## fluorinated monoclinic HfO2(-111), with 18.3 F per nm², reaction Hf* + NH3(g) → Hf(NH3)* at a top Hf atom (originally bonded to already come out onto the surface, 6.3 Å from its site, and has 6 F), in a rebuilt form of the surface, 1.31 nm² cell
r2SCAN+rVV10 results
remark: not checked against measurements; the surface has many rebuilt forms, and lower ones may exist; the surface is metastable, as it has a lower form
reaction energy for uptake of the ligand: -1.63 eV

## clean α-Al2O3(0001), reaction Al(acnac)* + Hacnac(g) → Al(acnac)2* + H* (on O) (acnac = 4-iminopent-2-en-2-olate) at a top Al atom (originally bonded to 3 O), 1.37 nm² supercell
RPBE//r2SCAN+rVV10 results
remark: not checked against measurements; a state may be metastable; crowded by its periodic images
reaction energy for uptake of the ligand: -1.14 eV

## glassy AlF3, reaction Al* + F* + SiH4(g) → AlH* + SiH3F(g) at a top Al atom (originally bonded to 5 F), 1.39 nm² supercell
ωB97M-V//r2SCAN+rVV10 results
remark: not checked against measurements; one site of one small amorphous model
reaction energy for uptake of the ligand: 0.58 eV

## amorphous HfF4, reaction HfH2* + F* + SiH4(g) → HfH3* + SiH3F(g) at a top Hf atom (originally bonded to 6 F), 1.39 nm² cell
RPBE//r2SCAN+rVV10 results
remark: not checked against measurements; includes a rearrangement of the surface; one site of one small amorphous model
reaction energy for uptake of the ligand: 0.47 eV

## β-ZrF4(100) with one extra ZrF4 unit, reaction Zr* + F* + Sn(acac)2(g) → Zr(acac)* + SnF(acac)(g) at the added Zr atom (originally bonded to 6 F), 1.54 nm² supercell
ωB97M-V//r2SCAN+rVV10 results
remark: not checked against measurements
reaction energy for uptake of the ligand: -1.08 eV

## (100) surface of HfF4, reaction Hf(CH3)2* + F* + Al(CH3)3(g) → Hf(CH3)3* + AlF(CH3)2(g) at a top Hf atom (originally bonded to 6 F), 1.52 nm² supercell
ωB97M-V//r2SCAN+rVV10 results
remark: not checked against measurements
reaction energy for uptake of the ligand: 0.97 eV

## bare (111) facet of bixbyite-structured In2O3, reaction In(hfac)* + Hhfac(g) → In(hfac)2* + H* (on O) at a top In atom (originally bonded to 5 O), 1.78 nm² supercell
RPBE//r2SCAN+rVV10 results
remark: not checked against measurements; a state may be metastable
reaction energy for uptake of the ligand: 0.18 eV